Simulation summary

formula; symmetry; functional; electron mean free path λ (300 K) [nm]
Hf2TcIn; P4/mmm; phonons alone in r2SCAN, at 300 K; 13.7
Li2Ag3H; P-3m1, No. 164; phonons alone in PBEsol, at 300 K; 28.4
CoNiBeSi2; P3m1, No. 156; phonons alone in PBEsol, at 300 K; 21.9
HfGeTe; P4/nmm; phonons alone in r2SCAN, at 300 K; 17.8
Pd2AuIn; I4/mmm, No. 139; phonons alone in PBEsol, at 300 K; 30.0
zirconium silicon selenide; P4/nmm, No. 129; phonons alone in PBEsol, at 300 K; 27.9
PaGe; Fm-3m, No. 225; phonons alone in r2SCAN, at 300 K; 7.1
LiCu2; P-3m1, No. 164; phonons alone in PBEsol, at 300 K; 20.2
δ′-niobium nitride; P63/mmc, No. 194; phonons alone in PBEsol, at 300 K; 15.5
KLu2Au3; P4/mmm, No. 123; phonons alone in PBEsol, at 300 K; 5.9
BaNiSn3; I4mm; phonons alone in PBEsol, at 300 K; 10.9
TcRh4; R-3m; phonons alone in PBEsol, at 300 K; 5.9
Na4AlGe; P4/nmm, No. 129; phonons alone in PBEsol, at 300 K; 22.4
Zr2TiN3; I4/mmm, No. 139; phonons alone in PBEsol, at 300 K; 3.5
PtHg4; Im-3m; phonons alone in PBEsol, at 300 K; 16.1
HfSiAs; P4/nmm, No. 129; phonons alone in PBEsol, at 300 K; 9.9
LiIrAuIn4; P4/mmm, No. 123; phonons alone in PBEsol, at 300 K; 8.9
dicobalt phosphide; Fm-3m, No. 225; phonons alone in PBEsol, at 300 K; 17.5
Zr2B2C; R-3m; phonons alone in PBEsol, at 300 K; 40.6
LaRh2Si2; I4/mmm, No. 139; phonons alone in PBEsol, at 300 K; 6.7
BaAuSi; P-6m2; phonons alone in PBEsol, at 300 K; 4.1
calcium nickel nitride; P4/mmm, No. 123; phonons alone in PBEsol, at 300 K; 32.7
Zr2Be3Si; P-6m2; phonons alone in PBEsol, at 300 K; 6.5
LiNbB4; P6/mmm, No. 191; phonons alone in PBEsol, at 300 K; 34.9